Simulation summary

With r2SCAN, we obtain for the (10-1) surface of Y2Ni (C2/m) an E_vac − EF of 2.75 eV.
Calculations on monoclinic Y4Pd2InGe4(401) surface (C2/m, monoclinic) with r2SCAN yield a surface formation energy of 1.28 J/m^2.
Calculations on cubic Ca3Al2Si3O12 (Ia-3d, cubic) (start: r²SCAN) with GW (G0W0@r2SCAN) yield a theoretical E_gap of 8.63 eV.
Calculations on monoclinic calcium pyrotantalate (C2/m, monoclinic) with a learned potential, harmonic, on a structure that the potential relaxed and DFT didn't yield a lowest Γ-point optical phonon frequency from a machine-learned potential (negative if imaginary) of 69 cm⁻¹, a ML-potential frequency of the top Gamma-point phonon excluding the LO shift of 914 cm⁻¹, a lowest cell-doubling zone-boundary phonon frequency (MLIP, imaginary modes shown as negative) of 43 cm⁻¹, a most negative phonon frequency (MLIP, 0 if no imaginary modes) of 0 cm⁻¹, a highest phonon frequency from a machine-learned interatomic potential of 976 cm⁻¹ and a MLIP-predicted mean phonon wavenumber of 361 cm⁻¹.
With HSE06, we obtain for AgCuAl2S4 (I-42m) a theoretical E_gap of 2.58 eV.
Calculations on orthorhombic BiMoO4 (Cmcm, orthorhombic) with r2SCAN (remark: without scattering by electrons; metallic, and in good metals electrons carry most of the heat; the lattice part leaves out scattering by electrons, so may be too high) yield a κ_lat along the a axis at 300 K from the phonon Boltzmann equation in r2SCAN of 7.17 W/(m K), a lattice contribution to the thermal conductivity along b at 300 K (Boltzmann transport, r2SCAN meta-GGA) of 2.46 W/(m K), a c-axis phonon thermal conductivity κph at T = 300 K (Boltzmann transport equation, r²SCAN meta-GGA) of 3.25 W/(m K), a κL (avg., isotopically pure, 300 K, r2SCAN-BTE) of 4.32 W/(m K) and a lattice thermal conductivity along the most conductive direction at 300 K (BTE, r2SCAN) of 7.17 W/(m K).
Calculations on orthorhombic YAlN2 (Pmc2_1, orthorhombic) with G0W0@r2SCAN yield a theoretical difference between the direct and fundamental G0W0 band gaps without excitonic effects of 0.66 eV.
With r2SCAN+rVV10, we obtain for monoclinic Cu2CdGeTeS3(001) surface (Cm, monoclinic) (remark: may be polar) a surface formation energy of 0.95 J/m^2.
With r2SCAN, we obtain for rhombohedral Pr2Co15Ga2 (R-3m, rhombohedral) a bulk modulus B of 150 GPa.
With r2SCAN, we obtain for orthorhombic Zr4SiC3 (Cmcm, orthorhombic) a ΔHf of -0.88 eV per atom.
With r2SCAN+rVV10, we obtain for trigonal SbTe2Se6 (P-31m, trigonal) a photon-energy span of the hyperbolic band of 0.01 eV, a CIELAB chroma C*ab of 4, a L* of 78, a CIELAB a* of -1, a yellowness (b*) of -4 and a lowest principal plasma energy of 1.73 eV.
With r2SCAN+rVV10, we obtain for NbI4 (Cmc21) a D_calc of 5.49 g/cm³, an energy above the convex hull of competing phases of -7 meV per atom and a crystal binding energy relative to isolated atoms of 3.06 eV per atom. As measured, NbI4 (Cmc21) has a density of 5.6 g/cm³.
With PBEsol, we obtain for HfNbN (P4/nmm) a cell volume per atom of 13.8 A^3/atom.
Calculations on rhombohedral barium zirconium borate(0001) surface (R-3c, rhombohedral) with r2SCAN yield an E_vac − E_VBM of 4.24 eV.
With Boltzmann equation in r2SCAN, with Sr's mass set to 19, we obtain for α-strontium metasilicate (temperature: 300, mass of: Sr, mass: 19.0) a share of κ_lat due to interband phonon tunnelling at 300 K (r2SCAN, Boltzmann equation, mass substitution on one element) of 13.23 %, a four-phonon scattering fraction for heat-carrying modes at 300 K from the Boltzmann transport equation with r2SCAN and an altered atomic mass for one element of 5.4 %, a phonon mean free path at 50% cumulative lattice thermal conductivity at 300 K (BTE, r2SCAN, one element's mass changed) of 44.8 nm, a κph,a (300 K, r2SCAN BTE, modified mass for one atomic species) of 3.56 W/(m K), a phonon thermal conductivity along the b axis at T = 300 K from r²SCAN Boltzmann transport calculations with the mass of one atomic species modified of 3.53 W/(m K) and a lattice thermal conductivity along the c axis at 300 K (BTE, r2SCAN, one element's mass modified) of 4.52 W/(m K).
Calculations on PtAu (P4/mmm) with r2SCAN yield a D_calc of 19.93 g/cm³, an energy above the convex hull of competing phases of 77 meV per atom, a crystal binding energy relative to isolated atoms of 4.47 eV per atom and a total DOS at the Fermi energy of 0.68 per eV per atom.
Calculations on tetragonal CuCd2GaTe4 (I-4, tetragonal) with HSE06 yield a theoretical E_gap of 1.32 eV.
Calculations on orthorhombic BaAg2SnSe4 (Ama2, orthorhombic) with r2SCAN yield a total magnetic moment per atom of 0.00 μB per atom.
Calculations on tetragonal CuInSiTe4 (I-4, tetragonal) (temperature: 300) with Boltzmann equation in PET-MAD, on a structure that the potential relaxed and DFT didn't yield a wave-like tunneling fraction of κL at 300 K from the Boltzmann transport equation with a machine learning potential of 0.94 %, a Γ_4ph/Γ_total of heat-carrying modes (300 K, BTE, ML potential) of 11.0 %, a phonon mean free path at 50% cumulative lattice thermal conductivity at 300 K (BTE, machine-learning potential) of 110.5 nm, a κph(300 K) along a from Boltzmann transport with a machine-learned force field of 4.02 W/(m K), a b-axis lattice thermal conductivity at 300 K (machine-learned interatomic potential, phonon BTE) of 4.02 W/(m K) and a c-axis phonon thermal conductivity κph at T = 300 K (Boltzmann transport equation, MLFF) of 6.04 W/(m K).
Calculations on monoclinic HfZr4N(11-1) surface (C2/c, monoclinic) with r2SCAN yield a surface formation energy of 2.03 J/m^2.
Calculations on rhombohedral Ca2Rh3Sb (R-3m, rhombohedral) with Meep, on r2SCAN yield a dense-line contrast of the mask of 95.7 % and a mask's best-focus shift between two pitches of 8.6 nm.
With r2SCAN+rVV10, we obtain for tetragonal Fe2Zn(103) surface (I4/mmm, tetragonal) a surface formation energy of 2.23 J/m^2.
Calculations on orthorhombic Nb5Bi(010) surface (Cmmm, orthorhombic) with r2SCAN yield an E_vac − EF of 3.90 eV.
Calculations on LiLaF4 (I41/a) with HSE06 yield a κL along a at 300 K (HSE06, BTE) of 3.05 W/(m K), a κph,b (300 K, HSE06 BTE) of 3.05 W/(m K), a HSE06 lattice thermal conductivity κ_lat in the c direction at 300 K from the phonon Boltzmann equation of 3.89 W/(m K), a phonon MFP at 50% of cumulative κL at 300 K from the HSE06 Boltzmann transport equation of 32.9 nm, a Tr(κL)/3 of the isotope-pure crystal at 300 K from the phonon Boltzmann equation with HSE06 of 3.33 W/(m K) and a four-phonon scattering fraction for heat-carrying phonons at 300 K (BTE, HSE06) of 8.0 %.